{"compound": "atomic H adsorbed on InP(100)-(2×2), ending in P dimers with one H each", "system": "coverage 0.72 per nm²", "method": "r2SCAN+rVV10", "remark": "a self-trapped state could be lower; the gap nearly closes, so it's sensitive to the cell and method", "Bader charge on the adsorbate (net, positive for electron loss) [e]": -0.48, "change in vacuum level on adsorption [eV]": -0.62, "absolute value of the Hirshfeld magnetic moment on the adsorbate [μB]": 0.00}
{"compound": "gaseous HfCp⁻", "system": "triplet, anion of: (cyclopentadienyl)hafnium", "method": "r2SCAN-D4//ωB97X-D3(BJ)", "remark": "more diffuse functions might bind the anion more", "E(singlet) − E(triplet) [eV]": 0.36}
{"compound": "reaction Ru(acac)2(CO)2* → Ru(acac)2(CO)* + CO* on Ru(0001) precovered with 5.7 NH per nm²", "system": "1.59 nm² cell, acac: acetylacetonate", "method": "optB88-vdW//rev-vdW-DF2", "remark": "the same calculation in rev-vdW-DF2 missed its lab check on clean surfaces' barriers", "activation barrier relative to the adsorbed reactant [eV]": 0.09, "transition-state destabilization relative to the clean surface, both energies referenced to the gas (positive = less stable) [eV]": 0.66}
{"compound": "α-Al2O3", "space_group": "R-3c", "system": "Os on Al's site, charge -1", "method": "r²SCAN", "remark": "such values missed their lab check, which had only other elements", "initial-state ΔBE(Al 2p) vs. defect-free crystal (single atom at r = 2.6 Å from defect center) [eV]": -0.27, "Al 2p binding-energy shift from the defect-free crystal in the initial-state approximation (average of 3 atoms 2.8 Å from the defect center) [eV]": -0.41, "Al 2p binding-energy shift from the defect-free crystal in the initial-state approximation (average of 3 atoms 3.3 Å from the defect center) [eV]": -0.51, "Al 2p binding-energy shift from the defect-free crystal in the initial-state approximation (average of 2 atoms 3.6 Å from the defect center) [eV]": -0.50}
{"compound": "otherwise H-terminated 4H-SiC(0001̄) with bilayer steps", "system": "reaction C3H8(g) → CH(CH3)2* + H* (dissociative adsorption) at two neighbouring atoms of a step's edge (bare Si and bare Si), 2.62 nm² simulation cell", "method": "HSE06-D3(BJ)//r2SCAN+rVV10", "remark": "r2SCAN+rVV10 missed its lab check on barriers; a spin crossing wasn't calculated", "energy barrier of the reverse step [eV]": 3.20}
{"compound": "gaseous BrCN", "system": "name: cyanogen bromide", "method": "binary-encounter-Bethe (BEB) theory on Hartree-Fock orbitals with an ωB97M-V threshold", "remark": "not checked against measurements", "Maxwellian electron-impact ionization rate coefficient at T_e = 2 eV [m³/s]": 8.9e-17, "Maxwellian electron-impact ionization rate coefficient at T_e = 3 eV [m³/s]": 9.2e-16, "Maxwellian electron-impact ionization rate coefficient at T_e = 5 eV [m³/s]": 7.1e-15, "Maxwellian electron-impact ionization rate coefficient at T_e = 10 eV [m³/s]": 4.1e-14}
{"compound": "pair of neutral Zr and Re atoms in vacuum", "system": "head-on approach along the lowest potential curve found, at the stated c.m. energy", "method": "scalar-relativistic ωB97M-V", "remark": "not checked against measurements; lacks spin-orbit coupling, which matters here", "closest-approach distance at 1 eV [Å]": 1.739, "closest-approach distance at 3 eV [Å]": 1.669, "closest-approach distance at 10 eV [Å]": 1.538, "closest-approach distance at 30 eV [Å]": 1.375, "closest-approach distance at 100 eV [Å]": 1.154}
{"compound": "amorphous In-Ga oxide (In:Ga = 2:1)", "system": "O atom (bonded to 4 In; 2.64 Å from the defect) at interstitial H (charge -1; as H on metal; nearest metals In at 1.9 Å, In at 1.9 Å, In at 2.8 Å, In at 3.0 Å and In at 3.3 Å)", "method": "r²SCAN", "remark": "such values missed their lab check; a learned potential made the glass; usually not the lowest form at this charge; includes a lasting rearrangement of the glass", "oxygen-17 quadrupolar coupling C_Q [MHz]": 2.46, "η_Q": 0.49}
{"compound": "hydroxylated α-quartz SiO₂(0001) (9.7 geminal OH/nm²)", "system": "surface Si atom (bonded to 3 O, and to O of the adsorbate; 1.0 Å below the adsorbate-free surface's top heavy atom) beside reacted HCHO (turned into CH3O2 (with OH from the slab, on Si)), surface coverage 0.70 nm⁻²", "method": "r2SCAN on r2SCAN+rVV10 geometries", "remark": "other products may be lower", "atoms-in-molecules (AIM) charge on Si in the ground state [e]": 3.22, "net Bader charge of the core-ionized silicon atom, core-hole charge included [e]": 3.47}
{"compound": "all-amorphous HfO₂-on-InGaZn₄O₇ stack", "system": "O atom (bonded to 3 Hf at 2.05 to 2.43 Å; 4.3 Å into the amorphous HfO2 from the interface) in a stack", "method": "PBEsol ΔSCF on HSE06 geometries", "remark": "atoms' shifts narrowly missed their lab check; one small model of the interface; includes this model's interface dipole", "ΔBE(O 1s) vs. the amorphous InGaZn₄O₇ interior mean [eV]": -0.82, "initial-state contribution to the O 1s core-level shift relative to the mean line inside the amorphous InGaZn₄O₇ [eV]": -1.03, "total minus initial-state O 1s core-level shift (both relative to the mean line inside the amorphous InGaZn₄O₇) [eV]": 0.21}
{"compound": "amorphous oxide with a metal composition of In:Ga:Zn = 4:1:1", "system": "O atom (bonded to 1 In, 1 Ga and 2 Zn; 3.09 Å from the defect) at interstitial H (charge +1; as a hydroxyl; nearest metals Zn at 2.3 Å, In at 2.6 Å, Ga at 2.7 Å, In at 2.7 Å and In at 2.9 Å)", "method": "HSE06 on r2SCAN geometries", "remark": "such values missed their lab check; a learned potential made the glass; includes a lasting rearrangement of the glass", "oxygen-17 quadrupolar coupling C_Q [MHz]": -2.58}
{"compound": "intermediate in the aqueous cleavage of the Si-N bond of SiH3-NHSiH3 (a cluster model of hydrogen-rich nitride or polysilazane) by acid hydrolysis with H3O⁺", "system": "3 further explicit waters, etchant at 1 mol/L, associative path; at this point: adduct", "method": "ωB97M-V/SMD//B3LYP-D4", "Wiberg bond index of the Si–N bond to the leaving group": 0.41, "IAO-derived charge of the silicon center [e]": 0.94, "leaving-nitrogen IAO charge [e]": -0.94, "WBI of the newly formed Si–O bond": 0.42}
{"compound": "transition state for the gas-phase ligand-exchange reaction SiH₂Cl₂ + AlI₃ → SiH₂ClI + AlClI₂", "system": "S = 0 pathway", "method": "ωB97X-D3(BJ)", "forming Al–Cl bond length [Å]": 2.26, "Mayer bond order between the bond-forming Al and Cl atoms": 0.69}
{"compound": "niobium diboride", "space_group": "P6/mmm", "system": "neutral Nb vacancy (VNb)", "method": "r²SCAN", "remark": "not checked against measurements; the ideal crystal is unstable in this method", "formation energy relative to bulk Nb [eV]": 1.35}
{"compound": "CH₃Cl_ad → CH₃_ad + Cl_ad on TiSi₂(021) (C49 phase, Si termination, axes b > c > a)", "method": "harmonic transition-state theory on optB88-vdW//rev-vdW-DF2", "remark": "the same calculation in rev-vdW-DF2 missed its lab check on barriers", "base-10 logarithm of the forward reaction rate constant in s⁻¹ at 200 °C": 8.3, "base-10 logarithm of the forward reaction rate constant in s⁻¹ at 300 °C": 9.0, "base-10 logarithm of the forward reaction rate constant in s⁻¹ at 400 °C": 9.5, "log10 of the site-normalized backward rate constant in s⁻¹ at unit coverages, 300 °C": -8.8, "log10 of the reactive sticking coefficient at 300 °C": -2.6}
{"compound": "argutite (germanium oxide)", "system": "interstitial H atom (Hᵢ)", "method": "r²SCAN", "Q_Bader(H), q = +1 [e]": 0.63}
{"compound": "second intermediate in the aqueous cleavage of the Ge-Si bond of Ge(OSiH3)2(SiH3)-SiH3 (a cluster model of SiGe under its native oxide) by F⁻", "system": "3 further explicit waters, etchant at 1 mol/L, associative path; at this point: with the bond broken and a new group on the center", "method": "B3LYP-D4/C-PCM", "Ge-Si bond distance (bond to the leaving group) [Å]": 4.239, "length of the new Ge-F bond [Å]": 1.905, "angle of the new bond relative to the bond to the leaving group [degrees]": 135}
{"compound": "the gas-phase dissociative ionization e⁻ + CF3COF → CF3CO⁺ + F + 2 e⁻", "system": "parent molecule: trifluoroacetyl fluoride", "method": "CCSD(T)//ωB97X-D3(BJ)", "thermodynamic energy threshold E_thr at 0 K [eV]": 13.60}
{"compound": "gas-phase ligand-exchange reaction SiCl₄ + AlH(CH₃)₂ → SiHCl₃ + Al(CH₃)₂Cl", "method": "CCSD(T)//ωB97X-D3(BJ)", "remark": "not checked against measurements", "ΔH_rxn at 298 K [kJ mol⁻¹]": -88.0}
{"compound": "clean (111) surface of aluminum", "system": "etch step NF3(g) → F (on 1 Al) + NF2 (on 2 Al) (NF3 breaking its N-F bond), in-plane supercell area: 1.10 nm2", "method": "r2SCAN+rVV10", "remark": "not checked against measurements", "E_ads of the reactant prior to reaction (more negative = stronger binding) [eV]": -0.12, "reaction energy from the separated reactants to the product [eV]": -3.97}
{"compound": "gaseous BrNO", "system": "name: nitrosyl bromide", "method": "ωB97M-V without VV10//ωB97X-D3(BJ)", "remark": "not checked against measurements", "mean static electronic polarizability ⟨α⟩ [Å³]": 6.30}
{"compound": "(benzene)(1,3-cyclohexadiene)ruthenium adsorbed on bare W(110)", "system": "molecular adsorbate, areal density 0.88 nm⁻²", "method": "r2SCAN+rVV10", "remark": "this method missed its lab check; partly dissociated, with a bond stretched by over 18%", "adsorption energy, defined as E(adsorbate/surface) − E(surface) − E(free adsorbate) [eV]": -3.72}
{"compound": "cobalt metal", "space_group": "Fm3̄m", "system": "unsupported 2.2-nm-thick nanosheet with (111) faces, made, 11-layer slab", "method": "RPBE on rescaled PBEsol geometries", "DOS at E_F [states/(eV atom)]": 1.19}
{"compound": "TiAl", "space_group": "P4/mmm", "system": "H migration by the interstitial mechanism, at the highest saddle for diffusion within the (001) plane, H next to 1 Al and 2 Ti", "method": "r²SCAN", "remark": "run without spin, though r2SCAN would give the crystal moments", "lower vibrational energy ħω of H perpendicular to the migration path (host atoms fixed) [meV]": 182, "vibrational quantum of H for the higher of two modes orthogonal to the reaction coordinate (rigid host) [meV]": 232}
{"compound": "gas-phase ion-pair formation e⁻ + Mg(NH2)(OtBu) → Mg(NH2)⁻ + OtBu⁺ (rearranged) + e⁻", "method": "PBE0-D3(BJ)//ωB97X-D3(BJ)", "remark": "not checked against measurements", "thermodynamic energy threshold E_thr at 0 K [eV]": 8.83}
{"compound": "layered hexagonal GaN (layers constrained to be planar) co-doped with 2.08% Mg on the cation sublattice and 2.08% O on the anion sublattice", "system": "relaxed lattice parameters and positions (zero stress), one Ga₄₇MgN₄₇O SQS, no configurational averaging", "method": "r2SCAN+rVV10", "remark": "not checked against measurements", "unit-cell parameter a [Å]": 3.305, "unit-cell parameter c [Å]": 4.696}
{"compound": "4-layer MoS₂ homostructure with AbA CaC AbA BaB interlayer registry", "system": "stacking written from the bottom layer up, anion sites capitalized", "method": "HSE06-D3(BJ) on r2SCAN+rVV10 geometries", "remark": "not checked against measurements", "electrostatic potential difference (vacuum above minus vacuum below) [mV]": -1.0, "out-of-plane 2D polarisation (positive upwards) [pC/m]": -0.009}
{"compound": "decomposition of chemisorbed or physisorbed SiHI to surface-bound SiH and I on Ni/Si-terminated NiSi(111)", "method": "r2SCAN+rVV10//rev-vdW-DF2", "remark": "the same calculation in rev-vdW-DF2 missed its lab check", "activation barrier relative to the adsorbed reactant [eV]": 0.36}
{"compound": "CoTaSi", "space_group": "Pnma", "system": "r2SCAN cell and atomic positions, with c > a > b", "method": "HSE", "average Fermi velocity [×10⁵ m/s]": 3.45}
{"compound": "gaseous Al(C2H5)Cl2", "system": "10 Pa in 100 Pa N₂", "method": "unimolecular rate theory on ωB97M-V//PBE0-D3(BJ)", "remark": "this method missed its lab check on main-group rates", "log10 of the summed rate of all one-step unimolecular decomposition pathways in s⁻¹ at 100 °C": -9.7, "log10 of the summed rate of all one-step unimolecular decomposition pathways in s⁻¹ at 200 °C": -5.0, "log10 of the summed rate of all one-step unimolecular decomposition pathways in s⁻¹ at 300 °C": -1.9, "log10 of the summed rate of all one-step unimolecular decomposition pathways in s⁻¹ at 400 °C": 0.3, "thermal decomposition temperature, defined by k = 0.01 s⁻¹ for total one-step unimolecular decomposition [°C]": 295}
{"compound": "pristine AlN (101̄0) facet", "system": "surface Al atom (bonded to 3 N, and to F of the adsorbate; 0.1 Å above the adsorbate-free surface's top heavy atom) beside reacted HF (split into F (on Al) and H (on N)), surface coverage 1.08 nm⁻²", "method": "PBEsol ΔSCF on r2SCAN+rVV10 geometries", "remark": "its lab check passed, but had no case like this; its calibration, in a metal, may not carry over; other products may be lower", "Al 2p3/2 core-level binding energy (CLBE, from the surface's pre-adsorption vacuum level, aligned to one measured peak) [eV]": 78.09}
{"compound": "HfZrO4", "space_group": "P-1", "system": "Zn on Zr's site, an ordered alloy", "method": "HSE", "remark": "this charge state isn't settled", "distance between Zn and its nearest neighbor O in the -2 charge state [Å]": 2.00, "distance of the Zn atom from the lattice site, charge -2 [Å]": 0.13}